DFT results

Within r2SCAN+rVV10, TaCl5 adsorbed on a full inhibitor layer of (dimethylamino)trimethylsilane (bound by SiMe3(NMe2) + H* → SiC3H9* + C2H7N; 2.8 per nm²), less one molecule per cell, on amorphous SiO2 film surface with an areal OH density of 4.1/nm² (surface cell area 1.45 nm²) (remark: one patch of a glass that a learned potential made; the slab has a lower form) is found to have a nearest-neighbour distance from the molecule's Cl to surface H of 2.54 Å, a nearest-neighbour distance from the molecule's Ta to surface O of 2.23 Å, a z(Ta, precursor) − z(top heavy atom, undisturbed layer) of -0.4 Å and a sum of the Bader net atomic charges over the adsorbed molecule of -0.07 e.